Calculated properties

Crystal, System, Theory, Remark, Result
N_O with added H near the a-Al₂O₃/a-InGaZnO₄ interface, 6.5 Å into the amorphous InGaZnO4 from interface 1, r2SCAN, one site in one model; a metastable level in HSE06; the glass itself may hold the carrier; the passivant doesn't stay bonded at the defect; the same calculation in HSE06 missed its lab check, "E(+1/0) − E_V, with E_V of amorphous InGaZnO₄ 0.25 eV"
an O vacancy with 2 N in place of 2 O beside it near the interface of amorphous SiO2 on amorphous InGaZnO4, 0.8 Å into the amorphous InGaZnO4 from interface 1, TASK, one site in one model; involves a charge at which two N have bonded as N2 or its anion; includes a wider rearrangement of the stack; an unsure charge correction; its depth differs with its charge; the same calculation in HSE06 missed its lab check, "E(+6/0) − E_V, with E_V of amorphous InGaZnO₄ 1.37 eV; E(+5/0) − E_V, with E_V of amorphous InGaZnO₄ 1.29 eV"
O vacancy with 2 La occupying the place of 2 neighboring Hf in the interfacial region of amorphous HfO₂ on amorphous InGaZnO₄, 5.7 Å into the amorphous HfO2 from interface 1, TASK, one site in one model; a metastable level in HSE06; involves a charge at which the stack's own anions bond to each other; the same calculation in HSE06 missed its lab check, "E(+2/+1) − E_V, with E_V of amorphous InGaZnO₄ 1.33 eV"